DFT results

Compound	Symmetry	Theory	Calculated band gap [eV]
RbAu$_3$NI	P3m1, No. 156	LDA	0.00